an O vacancy near the interface of SiO2 on Ge(001), 5.3 Å into the amorphous SiO2 from interface 2, at a site bonded to 2 Si / r2SCAN meta-GGA (remark: one site in one model; the same calculation in HSE06 missed its lab check) / effective correlation energy U (charge +1) -2.14 eV
As_Ga near the HfO2/GaAs(110) interface, 7.1 Å into GaAs from interface 2, lower (110) face of GaAs against HfO2, site bonded to 4 As / TASK (remark: one site in one model; the same calculation in HSE06 missed its lab check) / effective correlation energy U (charge +1) 0.43 eV / effective correlation energy U (charge 0) 0.76 eV / effective correlation energy U (charge -1) -0.07 eV
a Si vacancy near the interface of SiO2 on Si0.75Ge0.25(110) strained to Si, 0.8 Å into the Si0.75Ge0.25 from interface 1, at a site bonded to 1 O + 3 Si / r2SCAN meta-GGA (remark: one site in one model; includes a wider rearrangement of the stack; a charge may be bound only by the small cell; the same calculation in HSE06 missed its lab check) / effective correlation energy U (charge 0) 0.42 eV / effective correlation energy U (charge -1) 0.69 eV
Ga vacancy near the Al2O3/In0.5Ga0.5As(110) interface, distance into In0.5Ga0.5As from interface 1 of 5.0 Å, interface 1 being the upper (110) face of In0.5Ga0.5As against Al2O3, neighbours 4 As / HISS (remark: one site in one model; includes a wider rearrangement of the stack; not converged with the cell's size; the same calculation in HSE06 missed its lab check) / effective correlation energy U (charge -2) 0.36 eV
interstitial O near the interface of amorphous HfO2 on amorphous InGaZnO4, 5.5 Å into the amorphous HfO2 from interface 2, bonded to 2 Hf + 1 O at charge +2, bonded to 3 Hf at charge -2 / HISS (remark: one site in one model; the defect moves or rebonds away from this site; its depth differs with its charge; the same calculation in HSE06 missed its lab check) / effective correlation energy U (charge +1) -0.41 eV / effective correlation energy U (charge 0) 1.18 eV
H interstitial near the interfaces of a Hf0.5Zr0.5O2/SiO2/Si(001) gate stack, 0.7 Å into the amorphous SiO2 from interface 2, the first interface of SiO2 with Hf0.5Zr0.5O2, bonded to 1 O at charge +1, bonded to 1 Hf + 1 Zr at charge -1 / HISS (remark: one site in one model; the H stays a proton, with its electrons on the stack's own atoms; its depth differs with its charge; the same calculation in HSE06 missed its lab check) / effective correlation energy U (charge 0) -2.24 eV
hydrogen interstitial near the heterointerface of an amorphous ZrO2 film on amorphous Al2O3, host a-Al2O3, depth from interface 2: 0.3 Å, bonded neighbors: 1 O at q = +1, 2 Zr at q = -1 / HISS (remark: one site in one model; the H stays a proton, with its electrons on the stack's own atoms; its depth differs with its charge; the same calculation in HSE06 missed its lab check) / effective correlation energy U (charge 0) -2.49 eV
Si vacancy near the interface of SiO2 on the polar faces of 4H-SiC (model 3), 5.8 Å inside 4H-SiC from interface 1, where its Si face (0001) meets SiO2, site bonded to 4 C / HSE06 hybrid DFT (remark: one site in one model; this method missed its lab check) / effective correlation energy U (charge -2) 0.41 eV / effective correlation energy U (charge -3) 0.57 eV
interstitial H near the interface of SiO2 on relaxed Si0.25Ge0.75(001), 0.4 Å into the Si0.25Ge0.75 from interface 1, bonded to 2 Si at charge +1, bonded to 1 Si at charge -1 / TASK (remark: one site in one model; its rebonding leaves an atom further out short of a bond; the same calculation in HSE06 missed its lab check) / effective correlation energy U (charge 0) -0.52 eV
N dopant at the O site of amorphous Ga-Zn-O with cation ratio Ga:Zn = 5:1, 3-fold O site, pre-defect bonds to Ga of 1.84/1.86/2.01 Å / r2SCAN meta-GGA (remark: a learned potential made the glass; not checked against measurements, and a related check on crystals missed; a single hole may be bound too weakly; one site in one model; may include the glass's own relaxation; includes a lasting rearrangement of the glass) / effective correlation energy U 0.99 eV
self-trapped holes (a peroxide at charge +2) in amorphous Ga-Zn oxide (Ga:Zn = 1:1), in a few-Å radius around an O site at the VB edge, original nearest neighbors Ga 1.85 Å, Zn 1.92 Å, Zn 2.04 Å / HSE06 hybrid DFT (remark: a learned potential made the glass; not checked against measurements, and a related check on crystals missed; a single hole may be bound too weakly; one site in one model; a lower form of another sort isn't counted) / effective correlation energy U -1.43 eV
Al vacancy near the interface of Al0.25Ga0.75N strained in-plane to the GaN(0001) lattice, d = 6.1 Å into Al0.25Ga0.75N from interface 2, (000-1) N-face of GaN abutting Al0.25Ga0.75N, NN: 4 N / HSE06 hybrid DFT (remark: one site in one model; the defect moves or rebonds away from this site; a broken-symmetry spin state; this method missed its lab check) / effective correlation energy U (charge +2) 0.13 eV / effective correlation energy U (charge +1) -0.36 eV